First-principles data

| Crystal | Space group | Case | Functional | Remark | Result |
|---|---|---|---|---|---|
| In$_2$Ga$_2$Al$_2$SbAs$_5$ | P1 | - | r2SCAN | - | electron effective mass 0.07 m0 |
| RuRh3Al4 | Pmmm | - | PBEsol | - | wavenumber of the lowest-lying optical phonon at the Brillouin zone centre (negative if imaginary) 123.6 cm^-1; EPC constant λ 0.064; electron mean free path at 300 K 62.62 nm |
| InAlBSb$_3$ | P3m1 | - | MACE-MPA-0 (machine-learned potential) | - | formation energy 0.2 eV per atom |
| Na$_2$MgGeSe$_4$ | I$\bar{4}$ | at 1 GPa | PET-OMAD-S (machine-learned potential) | doubtful: it relaxed to a cell whose proportions differ from the given one's by over 8%; without LO-TO splitting | highest phonon wavenumber at q = 0 (without LO–TO splitting) 320 cm^-1 |
| Ag$_2$SnSTe$_2$ | P3m1 | - | MVS | - | average DOS within approximately ±0.2 eV of the Fermi level 0.537 states/eV per atom |
| ordered Mg$_{0.5}$Hg$_{0.5}$O | R$\bar{3}$m | - | r2SCAN | without LO-TO splitting | highest phonon wavenumber at q = 0 (without LO–TO splitting) 682 cm^-1 |
| manganese gallate | I$\bar{4}$ | - | PBEsol | - | magnetization M 0.7 Bohr magnetons per atom |
| molybdenum dinitride | P6$_3$/mmc | - | PET-OMat-S+D3(BJ) (machine-learned potential) | - | mean κ$_{lat}$ (T = 300 K) 161.8 W m⁻¹ K⁻¹; κ$_L$ (⊥ c, 300 K) 168.0 W m⁻¹ K⁻¹; κ$_L$,c(300 K) 149.5 W m⁻¹ K⁻¹; isotopically pure lattice thermal conductivity κ$_{pure}$ at 300 K, averaged over x, y and z 244.3 W m⁻¹ K⁻¹ |
| CuNiGe$_3$O$_8$ | Cm | (100)-plane biaxial strain: -2.25% | HISS | - | magnetization M 0.2 Bohr magnetons per atom |
| MgZn$_2$Sn$_2$Se$_5$ | R3m | - | PBEsol | - | formation energy -0.6 eV per atom |
| Ga2TeS | R3m | - | r2SCAN | - | V/N 22 Å³ per atom |
| GaAl$_2$PAs$_2$ | I$\bar{4}$m2 | uniaxial strain ∥ [001]: +1% | DD-r2SCANH | - | calculated minimum direct band gap 2.337 eV |
| ordered Cs$_{0.5}$Rb$_{0.5}$CaAs$_{0.5}$Sb$_{0.5}$ | P4mm | - | PBEsol | - | bulk modulus B$_0$ 19 GPa |
| YAlPAs | P3m1 | - | PBEsol | without LO-TO splitting | highest phonon wavenumber at q = 0 (without LO–TO splitting) 420 cm^-1 |
| TaNb$_3$PN$_3$ | Cm | - | r2SCAN | - | average DOS within approximately ±0.4 eV of the Fermi level 0.110 states/eV per atom; Γ-point frequency of the computational cell's topmost phonon branch 544.2 cm^-1; enthalpy of mixing ΔH$_{mix}$ from the Cm end members TaNb$_3$P$_4$ and TaNb$_3$N$_4$ 191.9 meV/atom |
| CsO$_3$Br | R3m | - | r2SCAN | - | V/N 20 Å³ per atom |